Computed values

Q: What does r2SCAN meta-GGA give for hafnium incorporated on the aluminum sublattice in NiAl (space group Pm-3m, no. 221) (remark: not checked against measurements)?
A: The solution energy of Hf relative to bulk Hf and bulk Al is 0.92 eV.

Task: estimate the r2SCAN meta-GGA result for the V_Ti–I complex in TiN (space group Fm-3m, no. 225) (I adjacent to 6 N and 4 Ti, including the cost of creating the vacancy, HI as I source with H2 as by-product, elemental reservoir for the removed Ti) (remark: not checked against measurements).
Answer: solution energy without ZPE correction 13.33 eV and ZPE-corrected solution energy 13.36 eV

Task: estimate the rev-vdW-DF2 on r²SCAN+rVV10 geometries result for one Cl2 molecule in glassy phosphosilicate network of composition Si32P4O74 with 0.125 P atoms per Si (lowest-energy interstitial site of one cell, centre 2.67 Å from the nearest pristine host atom, shortest contact with the host Cl···O 2.84 Å) (remark: not checked against measurements; the glass is a bond-switching model).
Answer: solution energy E_sol (gas-phase reference, negative = bound) 0.09 eV

Q: What does r2SCAN meta-GGA give for an extra Na atom in amorphous Na2Si2O5 (charge +1, Fermi level at mid-gap, mean over cells' lowest sites) (remark: not checked against measurements; a learned potential made the glass)?
A: The solution energy with respect to elemental bulk Na is -1.41 eV and the solution energy referenced to the isolated Na atom is -2.49 eV.

Q: What does PBEsol on rescaled r²SCAN geometries give for hydrogen trapped by the vanadium vacancy in V2AlC (space group P6_3/mmc, no. 194) (3-fold V-coordinated H, one Al transferred from the Al to the V sublattice, relative to the defect-free host, chemical potentials from gaseous H2 and pure V) (remark: not checked against measurements)?
A: The solution energy without ZPE correction is 3.30 eV and the solution energy E_sol with r²SCAN ZPE is 3.37 eV.

Q: What does rev-vdW-DF2 on r²SCAN+rVV10 geometries give for one Ar atom in amorphous organosilicate dielectric (SiCOH) with a CH2 bridge fraction of 0.25 (model composition Si32C16O48H32) (lowest-energy interstitial site of one cell, centre 2.75 Å from the nearest pristine host atom, shortest contact with the host Ar···H 2.84 Å) (remark: not checked against measurements; the glass is a bond-switching model)?
A: The solution energy E_sol (gas-phase reference, negative = bound) is -0.25 eV.

Task: estimate the RPBE on r²SCAN geometries result for Hf on Rh's site in Rh (space group Fm-3m) (remark: not checked against measurements).
Answer: Hf defect formation energy (reference: elemental bulk Hf) -2.36 eV

Task: estimate the r2SCAN meta-GGA result for an extra In atom in H-free amorphous silicon oxycarbide with 9% C (charge state +1, EF at midgap, averaged over the lowest-energy site of each cell) (remark: not checked against measurements; the glass is a bond-switching model).
Answer: solution energy with respect to elemental bulk In 0.45 eV and solution energy referenced to the isolated In atom -1.95 eV

Q: What does r²SCAN on r²SCAN+rVV10 geometries give for one Xe atom in a-SiC:H (42 at.% H, Si40C44H60) (lowest-energy interstitial site of one cell, centre 2.51 Å from the nearest pristine host atom, shortest contact with the host Xe···H 2.63 Å) (remark: not checked against measurements; the glass is a bond-switching model)?
A: The solution energy E_sol (gas-phase reference, negative = bound) is 0.49 eV.

Q: What does r2SCAN meta-GGA give for the V_Al–C complex in CuAl2 (space group I4/mcm, no. 140) (C adjacent to 4 Al, counting the cost of creating the vacancy, diamond as C source, pure Al as sink for the removed atom) (remark: not checked against measurements)?
A: The solution energy without ZPE correction is 2.22 eV.

Q: What does RPBE on rescaled r²SCAN geometries give for H at a vacancy trap site in Mo (space group Im-3m, no. 229) (H coordinated by 5 Mo, vacancy formation energy included, H referenced to gas-phase H2) (remark: not checked against measurements)?
A: The solution energy without ZPE correction is 2.54 eV and the solution energy E_sol with r²SCAN ZPE is 2.53 eV.

Task: estimate the HSE06 on r²SCAN geometries result for an extra Mo atom in amorphous Ta2O5 (charge +6, Fermi level at mid-gap, mean over cells' lowest sites) (remark: not checked against measurements; a learned potential made the glass).
Answer: solution energy referenced to the isolated Mo atom -7.81 eV